DD-r2SCANH run on NaCl-type MgSe, +2.4% strain along [001], no Poisson relaxation finished: calculated energy band gap = 3.1 eV; vs experiment: unstrained MgSe (zinc blende, F-43m): band gap 4.05 eV (300 K)
r2SCAN+rVV10 run on CdPb₄STe₄ in R3̄m, No. 166, [11̄00] axis strained uniaxially by +3% finished: strain energy Es = 3.880 meV per atom, longitudinal stress in uniaxial tension (+) or compression (−) = 1.296 GPa
HSE06 run on SnIrHfLi in F4̄3m, No. 216 finished: calculated Eg (direct) = 2.919 eV
PET-OMat-S (machine-learned potential) run on Sc₂SbBi in P6₃/mmc, No. 194, at 4 gigapascals finished: mean atomic volume = 25 Å³ per atom
AM05 run on Al₂Ru₄WTi in P4/mmm, No. 123 finished: formation energy = -0.6 eV atom⁻¹
PET-OMat-S (machine-learned potential) run on PtPdNb in I4mm, No. 107 finished: shear modulus (VRH average) = 51.46 GPa, polycrystalline Young's modulus (Hill) = 142.4 GPa, VRH Poisson's ratio = 0.384
HSE06 run on SnSbAsO6 in P312 finished: bulk modulus = 117 GPa
r2SCAN run on AcBr₂I in Cmcm, No. 63 finished: lattice parameter a = 4.768 angstrom, lattice parameter b = 12.32 angstrom, lattice parameter c = 9.509 angstrom, volumetric mass density = 6.111 g/cm^3, average nearest-neighbor distance = 3.246 angstrom, shortest center-to-vertex distance in the Br coordination polyhedron = 3.187 angstrom
r2SCAN run on GaCuSr₂ in R3m, No. 160 finished: (ρλ)_c = 29.23 10⁻¹⁶ Ω m²
rVV10 run on V4IBr7 in P3m1 (remark: not the ground state) finished: formation energy = -1.0 eV atom⁻¹
optB86b-vdW+SOC run on VNbF₆ in I4/mmm, No. 139 finished: calculated energy band gap = 0.0 eV
r2SCAN+rVV10 run on Mg2HgZn5Se8 in P3m1 finished: mh* (harmonic average over directions) = 0.396 m_e